[transition-state theory on optB88-vdW//r²SCAN+rVV10] bare (0001) face of ruthenium, reaction Ru(dmbd)(CO)3 → Ru(dmbd)(CO)3* (between the inhibitors; Ru(dmbd)(CO)3 = tricarbonyl(2,3-dimethylbutadiene)ruthenium) at a full inhibitor layer of aniline (bound by aniline → C6H6N* + ½ H2; 1.9 per nm²), 1.57 nm² slab cell, gas phase at 10 Pa (remark: not checked against measurements; from a constrained structure, not a true saddle; other bonds change too; the top may be a constrained point on the way into the layer; with estimated vibrations): log10(r_net / s⁻¹) per site at 150 °C, competing reactions neglected = 2.3, log10(r_net / s⁻¹) per site at 250 °C, competing reactions neglected = 1.4, log10(r_net / s⁻¹) per site at 350 °C, competing reactions neglected = 0.8
[transition-state theory on ωB97M-V//r²SCAN+rVV10] NH2/NH-terminated amorphous Si3N4 (4.3 NH2/nm², 4.3 NH/nm²), reaction [C4H10O3Si]H* + MoO2Cl2 → [C4H10O3Si]MoO2Cl* + HCl at a full inhibitor layer of butyltrihydroxysilane (bound by Si(nBu)(OH)3 + NH2* → SiC4H11O3* + NH3; 3.4 per nm²), less one molecule per cell,, 1.16 nm² slab cell, gas phase at 10 Pa (remark: not checked against measurements; its edge-sharing tetrahedra may be unusually reactive; one patch of a glass that a learned potential made; the reference layer relaxed to a lower form; the slab has a lower form; with estimated vibrations): log10(r_net / s⁻¹) per site at 250 °C, competing reactions neglected = -0.3, log10(r_net / s⁻¹) per site at 400 °C, competing reactions neglected = -0.4, log10(r_net / s⁻¹) per site at 550 °C, competing reactions neglected = -0.5
[transition-state theory on HSE06-D3(BJ)//r²SCAN+rVV10] amorphous Al2O3 with 7.2 OH per 100 Å² of surface, reaction Mo(C6H6)2 → Mo(C6H6)* + C6H6 at a full inhibitor layer of acetylacetone (enol) (bound by Hacac + OH* → C5H7O2* + H2O; 3.6 per nm²), less one molecule per cell,, 1.11 nm² slab cell, gas phase at 10 Pa (remark: not checked against measurements; a lower path may exist; a structure isn't fully relaxed; from a constrained structure, not a true saddle; one patch of a glass that a learned potential made; the constraint may raise the top; the slab has a lower form; the true top may be higher; with estimated vibrations): log10(r_net / s⁻¹) per site at 150 °C, competing reactions neglected = -24.3, log10(r_net / s⁻¹) per site at 250 °C, competing reactions neglected = -19.5, log10(r_net / s⁻¹) per site at 350 °C, competing reactions neglected = -16.2
[transition-state theory on rev-vdW-DF2//r²SCAN+rVV10] amorphous SiO2 with 4.1 OH per 100 Å² of surface, reaction O-H* + MoO2Cl2 → O-MoO2Cl* + HCl at a full inhibitor layer of trimethoxy(phenyl)silane (bound by SiPh(OMe)3 + H* → SiC8H11O2* + CH4O; 2.1 per nm²), 1.45 nm² slab cell, gas phase at 10 Pa (remark: not checked against measurements; one patch of a glass that a learned potential made; the slab has a lower form; with estimated vibrations): log10(r_net / s⁻¹) per site at 250 °C, competing reactions neglected = -1.2, log10(r_net / s⁻¹) per site at 400 °C, competing reactions neglected = -1.2, log10(r_net / s⁻¹) per site at 550 °C, competing reactions neglected = -1.1
[transition-state theory on rev-vdW-DF2//r²SCAN+rVV10] amorphous WO3 surface bearing 4.1 OH groups per square nanometer, a model of the native oxide on W metal, reaction O-H* + Ru(EtCp)2 → O-Ru(EtCp)* + EtCpH (Ru(EtCp)2 = bis(ethylcyclopentadienyl)ruthenium) at a full inhibitor layer of trimethoxy(propyl)silane (bound by Si(nPr)(OMe)3 + H* → SiC5H13O2* + CH4O; 2.0 per nm²), less one molecule per cell,, 1.46 nm² slab cell, gas phase at 10 Pa (remark: not checked against measurements; from a constrained structure, not a true saddle; one patch of a glass that a learned potential made; with estimated vibrations): log10(r_net / s⁻¹) per site at 150 °C, competing reactions neglected = -7.2, log10(r_net / s⁻¹) per site at 250 °C, competing reactions neglected = -5.1, log10(r_net / s⁻¹) per site at 350 °C, competing reactions neglected = -4.1
[transition-state theory on r²SCAN+rVV10] bare (111) face of copper, reaction Hf(NMe2)4 → C8H23HfN4* + H* (by C-H scission; Hf(NMe2)4 = tetrakis(dimethylamido)hafnium) at a full inhibitor layer of thiophene (bound by thiophene → C4H3S* + ½ H2; 4.7 per nm²), less one molecule per cell,, 1.48 nm² slab cell, gas phase at 10 Pa (remark: not checked against measurements; a product has no bond to the surface, and might desorb; assumes that the H is carried off; with estimated vibrations): log10(r_net / s⁻¹) per site at 150 °C, competing reactions neglected = -10.8, log10(r_net / s⁻¹) per site at 250 °C, competing reactions neglected = -9.8, log10(r_net / s⁻¹) per site at 350 °C, competing reactions neglected = -9.0
[transition-state theory on r²SCAN+rVV10] bare (110) face of tungsten, reaction MoOCl4 → MoOCl3* + Cl* at a full inhibitor layer of (dimethylamino)trimethylsilane (bound by SiMe3(NMe2) → SiC5H14N* + ½ H2; 2.0 per nm²), less one molecule per cell,, 1.48 nm² slab cell, gas phase at 10 Pa (remark: not checked against measurements; with estimated vibrations): log10(r_net / s⁻¹) per site at 250 °C, competing reactions neglected = 4.2, log10(r_net / s⁻¹) per site at 400 °C, competing reactions neglected = 4.1, log10(r_net / s⁻¹) per site at 550 °C, competing reactions neglected = 4.1
[transition-state theory on optB88-vdW//r²SCAN+rVV10] pristine (100) surface of TiN, reaction Hf(NMe2)4 → C8H23HfN4* + H* (by C-H scission, on the surface's metal atoms; Hf(NMe2)4 = tetrakis(dimethylamido)hafnium) at a full inhibitor layer of pyridine (bound by pyridine → C5H4N* + ½ H2; 4.5 per nm²), less one molecule per cell,, 1.78 nm² slab cell, gas phase at 10 Pa (remark: not checked against measurements; a higher saddle may lie on the way; assumes that the H is carried off; its electronic state is in doubt; with estimated vibrations): log10(r_net / s⁻¹) per site at 150 °C, competing reactions neglected = -24.7, log10(r_net / s⁻¹) per site at 250 °C, competing reactions neglected = -21.4, log10(r_net / s⁻¹) per site at 350 °C, competing reactions neglected = -19.2
[transition-state theory on optB88-vdW//r²SCAN+rVV10] bare (110) face of molybdenum, reaction Ru(EtCp)2 → C14H17Ru* + H* (by C-H scission; Ru(EtCp)2 = bis(ethylcyclopentadienyl)ruthenium) at a full inhibitor layer of (dimethylamino)trimethylsilane (bound by SiMe3(NMe2) → SiC5H14N* + ½ H2; 2.0 per nm²), less one molecule per cell,, 1.54 nm² slab cell, gas phase at 10 Pa (remark: not checked against measurements; an unconfirmed saddle; assumes that the H is carried off; with estimated vibrations): log10(r_net / s⁻¹) per site at 150 °C, competing reactions neglected = 4.2, log10(r_net / s⁻¹) per site at 250 °C, competing reactions neglected = 4.1, log10(r_net / s⁻¹) per site at 350 °C, competing reactions neglected = 4.1
[transition-state theory on optB88-vdW//r²SCAN+rVV10] amorphous HfO2 with 6.7 OH per 100 Å² of surface, reaction Hf(NMe2)4 → HfC8H24N4(H)* (in which the surface's O-H bond parts, with what it took from the surface in brackets; Hf(NMe2)4 = tetrakis(dimethylamido)hafnium) at a full inhibitor layer of chlorotrimethylsilane (bound by SiMe3Cl + H* → SiC3H9* + HCl; 2.5 per nm²), less one molecule per cell,, 1.19 nm² slab cell, gas phase at 10 Pa (remark: not checked against measurements; a product has no bond to the surface, and might desorb; one patch of a glass that a learned potential made; the product can fall back, so it assumes a further step that takes 1 s; with estimated vibrations): log10(r_net / s⁻¹) per site at 150 °C, competing reactions neglected = -7.2, log10(r_net / s⁻¹) per site at 250 °C, competing reactions neglected = -9.5, log10(r_net / s⁻¹) per site at 350 °C, competing reactions neglected = -11.3